| crystal | case | method | remark | result |
|---|---|---|---|---|
| wurtzite AlN co-doped with Ca (8.33% of cation sites) and Hf (8.33% of cation sites) | biaxially strained (0%) (0001) film, single Al40Ca4Hf4N48 SQS, coherent polarization reversal through the layered hexagonal phase | r2SCAN+rVV10 | not checked against measurements | polarisation switching barrier 364.3 meV per formula unit; energy difference between the reversed and initial states at fixed dopant positions 16.0 meV per formula unit; spontaneous polarisation along c, taken as half the switched charge 122.7 μC/cm² |
| wurtzite AlN co-doped with Ca (8.33% of cation sites) and Sn (8.33% of cation sites) | stress-free, one Al40Ca4Sn4N48 SQS, homogeneous ferroelectric reversal along the path through the layered-hexagonal nonpolar reference | HSE06 on r2SCAN+rVV10 geometries | not checked against measurements | polarisation switching barrier 241.5 meV per formula unit |
| wurtzite AlN co-doped with Li (2.08% of cation sites) and Hf (4.17% of cation sites) | fully relaxed, one Al45Hf2LiN48 SQS, lowest unconstrained polarization switching pathway found for 48 f.u. | HSE06 on r2SCAN+rVV10 geometries | not checked against measurements | polarisation switching barrier 77.2 meV per formula unit |
| wurtzite AlN with Ca on 16.7% of the cation sites and Zr on 16.7% of the cation sites | (0001) film at 0% biaxial strain, one quasi-random Al32Ca8Zr8N48 cell, lowest unconstrained path found for polarization reversal in 48 formula units | LDA | not checked against measurements | polarisation switching barrier 38.1 meV per formula unit |